Calculated properties

Task: estimate the DFT (r2SCAN) result for ZrFe4Si2 (Pnnm).
Answer: magnetisation 1.15 T and spin polarisation at Fermi level -4 %

Q: What does DFT (r2SCAN) give for Ti2ReHg (#123)?
A: The permittivity at 633 nm (ε1) is 9.6 and the permittivity at 633 nm (ε2) is 20.

Task: estimate the DFT (r2SCAN) result for YPt2Zn4 (P42/mnm) (remark: metallic, and in good metals electrons carry most of the heat).
Answer: bulk over shear modulus 4.08, longitudinal sound speed 3.93 km/s, transverse sound speed 1.69 km/s, mean sound speed 1.91 km/s, Debye temperature 222 K and minimum lattice thermal conductivity 0.62 W/(m K)

Q: What does r2SCAN+rVV10 give for FeNb4Te4 (#55)?
A: The volume is 26 Å³ per atom.

Q: What does r2SCAN shifted to the HSE06 gap give for Na6FeS4 (#186)?
A: The refractive index at 589 nm (across c) is 1.95 and the refractive index at 589 nm (along c) is 1.93.

Q: What does DFT (r2SCAN) give for ScRu2Si2 (I4/mmm)?
A: The formation energy is -0.8 eV per atom.

Q: What does r2SCAN+U+rVV10 give for Fe2SnBr8 (#12)?
A: The nearest neighbours (Fe–Br) is 2.30 Å and the nearest neighbours (Sn–Br) is 2.94 Å.

Task: estimate the DFT (r2SCAN) result for Gd2Ag2SeS3 (#8).
Answer: mean Bader basin volume (Ag) 20.7 Å³, mean Bader basin volume (Gd) 16.7 Å³, mean Bader basin volume (Se) 29.6 Å³ and mean Bader basin volume (S) 26.8 Å³

Q: What does DFT (r2SCAN) give for SrPtSn2 (#63)?
A: The mean Bader charge (Sr) is 1.42 e, the mean Bader charge (Pt) is -1.45 e and the mean Bader charge (Sn) is 0.01 e.

Task: estimate the DFT (r2SCAN) result for AuPb3 (#121).
Answer: bulk modulus 54 GPa

Q: What does r2SCAN+rVV10 shifted to the HSE06 gap give for K3PaCl7 (#8)?
A: The onset of direct absorption at 1 per μm is 4.94 eV, the computed onset above band gap is 1.67 eV, the onset of direct absorption at 10 per μm is 4.99 eV, the direct absorption at 589 nm is 0.00 per μm and the efficiency of an ideal solar cell 0.5 μm thick by direct absorption is 0.3 %.

Task: estimate the DFT (r2SCAN) result for TiPt12Sn3 (P4/mmm).
Answer: volume 16 Å³ per atom

Task: estimate the DFT (r2SCAN) result for Sr6CdHf(BO3)6 (R-3).
Answer: volume 13 Å³ per atom

Task: estimate the DFT (r2SCAN) result for CoRh2 (#164).
Answer: field gradient Vzz (Co) -1.89 ×10²¹ V/m², field gradient's asymmetry (Co) 0.00, quadrupole coupling size (Co) 19.2 MHz, highest NQR line (Co) 4.11 MHz, field gradient Vzz (Rh) -1.29 ×10²¹ V/m² and field gradient's asymmetry (Rh) 0.00

Q: What does DFT (r2SCAN) give for YHf2Co3 (P4/mmm)?
A: The states at Fermi level with spin-orbit coupling is 0.34 per eV per atom and the cohesive energy with spin-orbit coupling is 5.33 eV/atom.

Task: estimate the DFT (r2SCAN) result for Mg2SeS (#166).
Answer: gap slope with pressure 22.0 meV/GPa, computed gap slope with log volume -1.60 eV, computed least direct gap slope with log volume -2.93 eV and hydrostatic bulk modulus 72.4 GPa